DFT results

Task: estimate the r²SCAN result for AlPrCaO4 (I4mm, no. 107).
Answer: mass per unit volume 5.44 g/cm3 and energy above the convex hull of competing phases 18 meV atom⁻¹